DFT results

| crystal | symmetry | case | method | result |
|---|---|---|---|---|
| Pb2HgS3 | C2/m | (010) surface, 14.8 Å film | HSE06 | mean nearest-neighbour (NN) spacing 2.570 Å; film thickness (nucleus to nucleus) 12.25 Å; shortest nearest-neighbor distance 2.385 Å |
| NiAs-type palladium monotelluride(11-20) surface | - | 10.4 Å film | r²SCAN | mean nearest-neighbour (NN) spacing 2.703 Å; film thickness (nucleus to nucleus) 8.328 Å; shortest nearest-neighbor distance 2.663 Å |
| Ti2NbAl9 | Immm | (001) surface, 11.5 Å film | r²SCAN | mean nearest-neighbour (NN) spacing 2.704 Å; film thickness (nucleus to nucleus) 9.652 Å; shortest nearest-neighbor distance 2.691 Å |
| Tl2PdHgCl6 | C2/m | (010) surface, 10.2 Å film | HSE06 | mean nearest-neighbour (NN) spacing 2.448 Å; film thickness (nucleus to nucleus) 10.21 Å; shortest nearest-neighbor distance 2.283 Å |
| Pd2Au2Bi(100) surface | P4/mbm | 14.5 Å film | r²SCAN | mean nearest-neighbour (NN) spacing 2.737 Å; film thickness (nucleus to nucleus) 12.88 Å; shortest nearest-neighbor distance 2.715 Å |
| Ba2Au2Sn | Immm | (100) surface, 4.8 Å film | r²SCAN | mean nearest-neighbour (NN) spacing 2.930 Å; film thickness (nucleus to nucleus) 2.810 Å; shortest nearest-neighbor distance 2.657 Å |
| Rh2AgSi(110) surface | P4/mmm | 4.0 Å film | r²SCAN | mean nearest-neighbour (NN) spacing 2.506 Å; film thickness (nucleus to nucleus) 2.006 Å; shortest nearest-neighbor distance 2.397 Å |
| SnZnS2 | Cm | 2D sheet, 2 layers | HSE06+D3 | mean nearest-neighbour (NN) spacing 2.404 Å; vertical distance between the top and bottom atoms 7.867 Å; mean layer spacing 4.899 Å |
| PdAu2(10-11) surface | R-3m | 6.1 Å film | r²SCAN | mean nearest-neighbour (NN) spacing 2.748 Å; film thickness (nucleus to nucleus) 5.324 Å; shortest nearest-neighbor distance 2.694 Å |
| TiIr2(010) surface | Cmmm | 11.8 Å film | r²SCAN | mean nearest-neighbour (NN) spacing 2.665 Å; film thickness (nucleus to nucleus) 9.788 Å; shortest nearest-neighbor distance 2.634 Å |
| Bi2Ge2O7(110) surface | C2/m | 17.0 Å film | HSE06 | mean nearest-neighbour (NN) spacing 1.823 Å; film thickness (nucleus to nucleus) 15.84 Å; shortest nearest-neighbor distance 1.700 Å |
| BaCaZn(110) surface | P4/nmm | 5.4 Å film | r²SCAN | mean nearest-neighbour (NN) spacing 3.101 Å; film thickness (nucleus to nucleus) 3.180 Å; shortest nearest-neighbor distance 2.961 Å |